Calculated properties

tetragonal (P42/nmc) HfO2 with Sn on 6.25% of the cation sites, clamped to the polar phase's (111) plane at +2% biaxial strain, in its own lowest orientation, one quasi-random Hf30Sn2O64 cell
functional: r²SCAN+rVV10
remark: the tetragonal cell is distorted, and is tetragonal only on average
volume per cation site: 33.59 Å³
half the trace of the in-plane stress tensor (tensile positive): 1.3 GPa

wurtzite Al0.67Sc0.33N with 16.7% La on the cation sublattice, (0001) film under -3% biaxial strain, one quasirandom Al24Sc16La8N48 supercell, lowest of the unconstrained polarization-reversal paths found, 48 f.u. reversed
functional: r²SCAN+rVV10
V_TS per cation: 25.69 Å³
lattice parameter ratio c/a of the transition-state structure: 1.630
calculated band gap E_g (at the transition state): 2.65 eV

Zn-substituted wurtzite AlN, 6.25% on cation sites, with 2.08% of N sites vacant to compensate, zero pressure, one Al45Zn3N47 SQS
functional: r²SCAN+rVV10
volume per cation site: 21.07 Å³
axial ratio: 1.600
mean u parameter: 0.3844

wurtzite-type AlN with calcium substituted on 16.7% and silicon on 16.7% of the cation sites, (0001)-oriented film at +1% biaxial strain, single Al32Ca8Si8N48 special quasirandom structure
functional: r²SCAN+rVV10
volume per cation site: 22.53 Å³
axial ratio: 1.570
mean u parameter: 0.3862
half the trace of the in-plane stress tensor (tensile positive): 3.6 GPa

tetragonal (P42/nmc) HfO2 doped with 12.5 at.% Sn (cation basis), zero pressure, one Hf28Sn4O64 SQS
functional: r²SCAN+rVV10
remark: the tetragonal cell is distorted, and is tetragonal only on average
volume per cation site: 33.46 Å³

ZrO2 + 3.12 at.% Ca (cation basis), orthorhombic Pbca, antipolar, with 1.56% of O sites empty to balance the dopant charge, 0% biaxial strain relative to the polar phase's (111) plane, lowest-energy orientation for this phase, one Zr31CaO63 SQS cell
functional: r²SCAN+rVV10
volume per cation site: 33.97 Å³
half the trace of the in-plane stress tensor (tensile positive): 1.2 GPa

cerium-doped HfO2, antipolar orthorhombic phase (Pbca), dopant concentration 6.25% of cation sites, -1% biaxial strain relative to the polar phase's (111) plane, lowest-energy orientation for this phase, one Hf30Ce2O64 SQS cell
functional: r²SCAN+rVV10
volume per cation site: 33.06 Å³
half the trace of the in-plane stress tensor (tensile positive): -3.6 GPa

tetragonal (P42/nmc) Hf0.5Zr0.5O2 with Lu on 6.25% of the cation sites and compensating vacancies on 1.56% of the O sites, clamped to the polar phase's (001) plane at -2% biaxial strain, in its own lowest orientation, one quasi-random Hf15Zr15Lu2O63 cell
functional: r²SCAN+rVV10
volume per cation site: 32.61 Å³
half the trace of the in-plane stress tensor (tensile positive): -7.2 GPa

ZrO2:Al,Ta (6.25 and 6.25 cat%, respectively) in the monoclinic P21/c phase, +2% biaxial strain relative to the polar phase's (001) plane, lowest-energy orientation for this phase, one Zr28Al2Ta2O64 SQS cell
functional: r²SCAN+rVV10
volume per cation site: 34.73 Å³
half the trace of the in-plane stress tensor (tensile positive): 1.0 GPa

Sr-substituted m-phase ZrO2 (P21/c) with a Sr cation fraction of 6.25% and a compensating O-vacancy fraction of 3.12%, +2% biaxial strain relative to the polar phase's (001) plane, lowest-energy orientation for this phase, one Zr30Sr2O62 SQS cell
functional: r²SCAN+rVV10
remark: the monoclinic phase is strongly distorted
volume per cation site: 35.69 Å³
half the trace of the in-plane stress tensor (tensile positive): 0.2 GPa

wurtzite Al0.67Sc0.33N with B on 8.33% of the cation sites, (0001) film at -1% biaxial strain, one quasi-random Al28Sc16B4N48 cell
functional: r²SCAN+rVV10
volume per cation site: 22.26 Å³
axial ratio: 1.551
mean u parameter: 0.3979
half the trace of the in-plane stress tensor (tensile positive): -3.1 GPa

wurtzite Al0.75Sc0.25N with 16.7% Ga on the cation sublattice, (0001)-oriented film at -1% epitaxial strain, biaxial, one Al28Sc12Ga8N48 special quasirandom structure, uniform switching through the hexagonal layered (h-BN-type) phase
functional: r²SCAN+rVV10
V_TS per cation: 20.43 Å³
lattice parameter ratio c/a of the transition-state structure: 1.446
calculated band gap E_g (at the transition state): 2.27 eV